Simulation summary

- a free-standing (-111) film of 6 cation layers cut from monoclinic (P21/c) HfO2, bare, doped with 1 N for O and 1 F for O per 44 Å² cell, dopants in the outermost cation layer: r2SCAN+rVV10 (remark: not checked against measurements) solution energy (taking up HF and NH3 and giving off H2O) 0.969 eV per N, change in vacuum-level offset upon doping (face nearer the dopants minus far face) -0.45 eV
- polar o-phase (Pca21) Hf₀.₅Zr₀.₅O₂ (001) film with 6 layers of metal ions and vacuum on both sides, polar axis c, Hf and Zr in alternate planes, 1×2 cell, with 2 × (OH⁻ added on the positive face and H⁺ added on the negative face), doped with 2 N for O and 1 O vacancy per 53 Å² cell, dopants in the outermost cation layer at the polarization's negative face: LDA on r2SCAN+rVV10 geometries (remark: not checked against measurements; includes a lasting rearrangement of the host) nitrogen incorporation energy with uptake of NH₃ and release of H₂O 1.967 eV per N
- freestanding ZrO₂ membrane with (1̄11) faces and 6 cation layers, derived from the monoclinic P21/c polymorph, bare, doped with 2 N for O and 1 O vacancy per 44 Å² cell, dopants in the outermost cation layer: one-shot HSE06 on r2SCAN+rVV10 orbitals and geometries (remark: not checked against measurements) nitrogen incorporation energy with uptake of NH₃ and release of H₂O 2.470 eV per N